Simulation summary

Crystal, Space group, System, Method, Remark, Result
TaW6Mo, P2/m, -, DFT (PBEsol), -, mean density of states in a window of roughly ±0.4 eV centred on EF 0.436 states/eV per atom
Si7Ge6Sn, Cm, -, DFT (PBEsol), -, lattice parameter a 6.866 Å; b lattice parameter 3.964 Å; c-axis lattice parameter 22.79 Å
VSe2, -, atomically thin sheet, DFT (PBEsol), -, work function Φ 5.1 eV
Ag, R-3m, "(11-20) surface, 7.1 Å film", DFT (PBEsol), -, mean nearest-neighbour distance 2.784 Å; film thickness (nucleus to nucleus) 5.580 Å; minimum nearest-neighbour distance 2.778 Å
C49 ZrSi2, -, "(001) facet, thickness t = 7.3 Å", DFT (PBEsol), -, specific surface energy 1.8 J m⁻²
Zn2SSe, Pmc21, -, DFT (PBEsol), -, lattice parameter a 3.881 Å; b lattice parameter 6.723 Å; c-axis lattice parameter 6.373 Å; calculated density 4.830 g/cm3; mean nearest-neighbour distance 2.352 Å; average distance from S to its 4 nearest neighbors 2.330 Å
Li4Fe4PAs3, Amm2, -, DFT (PBEsol), -, formation energy -0.5 eV/atom
hexagonal Laves phase NbFe2, -, -, r2SCAN meta-GGA, -, mean density of states in a window of roughly ±0.4 eV centred on EF 1.014 states/eV per atom; spin polarization near EF 10.95 %; maximum site-projected spin moment 2.249 Bohr magnetons
InGa2As2Bi, P3m1, "tellurium dopant on a bismuth site (Te_Bi), 1 in every 4 substituted", DFT (PBE), doubtful, ΔE_sub -0.6 eV
SnGeSeTe, P4mm, "(110) facet, thickness t = 11.8 Å", DFT (PBEsol), -, ionization potential 4.4 eV
PdTiMoSe6, Cm, -, PBE+D3(BJ), -, mean atomic volume 20 Å3/atom
VMoN2, P-3m1, -, DFT (PBE), -, mean density of states in a window of roughly ±0.2 eV centred on EF 0.494 states/eV per atom; average electron speed at the Fermi level 4.757 10⁵ m/s
Si3C2Sn, P3m1, "(11-20) surface, 3.5 Å film", DFT (PBE), -, mean density of states in a window of roughly ±0.2 eV centred on EF 0.414 states/eV per atom
TiCrO4, Pmn2_1, "(100) facet, thickness t = 4.4 Å", r2SCAN meta-GGA, -, maximum site-projected spin moment 2.189 Bohr magnetons
α-BeBr2, -, "chlorine dopant on a bromine site (Cl_Br), 1 in every 20 substituted", HSE06 hybrid DFT, -, theoretical maximum gap around the Fermi energy 6.617 eV; theoretical E_LUMO − E_HOMO 6.617 eV
HfTi2N3, I4/mmm, "(110) surface, 8.7 Å film", vdW-DF-cx, -, mean density of states in a window of roughly ±0.2 eV centred on EF 0.490 states/eV per atom
Zr2Al, I4/mcm, "(101) surface, 4.2 Å film", r2SCAN meta-GGA, -, mean density of states in a window of roughly ±0.2 eV centred on EF 1.247 states/eV per atom
CuInO2, P3m1, "(11-20) surface, 8.6 Å film", revPBE, -, specific surface energy 0.5 J m⁻²
MnP-type NiSi, -, "(001) facet, thickness t = 8.3 Å", DFT (PBE), doubtful: it includes the strain energy of another functional's geometry, specific surface energy 2.0 J m⁻²
LaAu, Cmcm, -, revPBE, -, mean density of states in a window of roughly ±0.2 eV centred on EF 0.787 states/eV per atom; average electron speed at the Fermi level 4.142 10⁵ m/s
PbGeO3, C2/m, "(001) facet, thickness t = 6.7 Å", DFT (PBEsol), -, EA 3.9 eV
ScInAlN3, P3m1, -, DFT (PBEsol), -, single-crystal elastic constant C33 438.4 GPa; single-crystal elastic constant C44 111.9 GPa; Hill-averaged Poisson ratio 0.251; vL (polycrystal) 8.032 km s⁻¹; aggregate shear-wave velocity VS 4.634 km s⁻¹; Debye characteristic temperature from elastic data 695.8 K
InGa2AlSb4, R3m, "(11-20) facet, thickness t = 8.8 Å", DFT (PBE), doubtful: it includes the strain energy of another functional's geometry, specific surface energy 0.4 J m⁻²
Zn2SnGeO6, R3, "neutral tin-on-zinc antisite (Sn_Zn) (site 2 of 2), 40 atoms/cell", DFT-LDA, -, theoretical maximum gap around the Fermi energy 0.824 eV; theoretical E_LUMO − E_HOMO 0.324 eV